| Compound | Space group | Functional | Result |
|---|---|---|---|
| FeHf24Ge15 | Imm2, orthorhombic | r2SCAN | modulus of rigidity (G) 91 GPa; elastic modulus 224 GPa |
| Al8Pd6Mg | R-3, rhombohedral | r2SCAN | modulus of rigidity (G) 66 GPa; elastic modulus 169 GPa |
| Pt3Ta2S8 | Pbam, orthorhombic | r2SCAN+rVV10 | modulus of rigidity (G) 28 GPa; elastic modulus 69 GPa |
| Hf8C7 | Fm-3m, cubic | r2SCAN | modulus of rigidity (G) 173 GPa; elastic modulus 414 GPa |
| Au2ThSi2 | I4/mmm, tetragonal | r2SCAN | modulus of rigidity (G) 53 GPa; elastic modulus 140 GPa |
| LuScO3 (lutetium scandate) | P63cm, hexagonal | r2SCAN | modulus of rigidity (G) 77 GPa; elastic modulus 200 GPa |
| Ce3LiS6 | Cmc21, orthorhombic | r2SCAN+rVV10 | modulus of rigidity (G) 29 GPa; elastic modulus 75 GPa |
| GdTaO4 | P2/c | r2SCAN | modulus of rigidity (G) 74 GPa; elastic modulus 193 GPa |
| V4CoNiO12 | C2, monoclinic | r2SCAN+U | modulus of rigidity (G) 34 GPa; elastic modulus 88 GPa |
| Ca3Ga2Sn2 | Immm | r2SCAN | modulus of rigidity (G) 30 GPa; elastic modulus 74 GPa |
| Fe5B3 | I4/mcm | r2SCAN | modulus of rigidity (G) 150 GPa; elastic modulus 369 GPa |
| Hg4Na8Rb | I4/mmm, tetragonal | r2SCAN+rVV10 | modulus of rigidity (G) 7 GPa; elastic modulus 18 GPa |
| Mo8AlCa7O32 | P1, triclinic | r2SCAN | modulus of rigidity (G) 35 GPa; elastic modulus 91 GPa |
| Fe31Sr | Fm-3m, cubic | r2SCAN | modulus of rigidity (G) 42 GPa; elastic modulus 115 GPa |
| Tl6Hg | R-3, rhombohedral | r2SCAN+rVV10 | modulus of rigidity (G) 5 GPa; elastic modulus 15 GPa |
| AlIr4Sc3 | Pmmm, orthorhombic | r2SCAN | modulus of rigidity (G) 96 GPa; elastic modulus 247 GPa |
| In2Ba4O | I41/amd, tetragonal | r2SCAN+rVV10 | modulus of rigidity (G) 19 GPa; elastic modulus 48 GPa |
| Ga2V3N | P4132, cubic | r2SCAN+rVV10 | modulus of rigidity (G) 126 GPa; elastic modulus 317 GPa |
| MnB4 (manganese tetraboride) | Pnnm, orthorhombic | r2SCAN | modulus of rigidity (G) 264 GPa |
| GeV3O9 | P-1, triclinic | r2SCAN+U | modulus of rigidity (G) 34 GPa; elastic modulus 83 GPa |
| OsCa3LiO6 | R-3c, rhombohedral | r2SCAN | modulus of rigidity (G) 62 GPa; elastic modulus 157 GPa |
| RbNb4O6 | P4/mmm | r2SCAN | modulus of rigidity (G) 113 GPa; elastic modulus 284 GPa |
| Hf16Sc7AgN16 | Fmmm, orthorhombic | PBEsol | modulus of rigidity (G) 103 GPa; elastic modulus 258 GPa |
| AlFePa | C2/m, monoclinic | r2SCAN | modulus of rigidity (G) 66 GPa; elastic modulus 167 GPa |